First-principles data

- Ga4Sn3GeSe4 [Cm, No. 8]: r²SCAN+D3(BJ) (remark: doubtful: it includes the strain energy of another functional's geometry) alloy formation enthalpy from the R-3m parent compounds GaGeSe and GaSnSe 4.982 meV/atom
- Ga2SnGeSe2 [Cm]: rVV10 alloy formation enthalpy from the R-3m parent compounds GaGeSe and GaSnSe 0.403 meV/atom
- Ga4SnGe3Se4 [Cm, No. 8]: LDA (remark: doubtful: it includes the strain energy of another functional's geometry) alloy formation enthalpy from the R-3m parent compounds GaGeSe and GaSnSe 2.337 meV/atom